Calculated properties

When interstitial Pt in Ti2AlC in P63/mmc is calculated with PBEsol on r2SCAN geometries (remark: not checked against measurements), the solution energy (against bulk Pt) is -0.67 eV.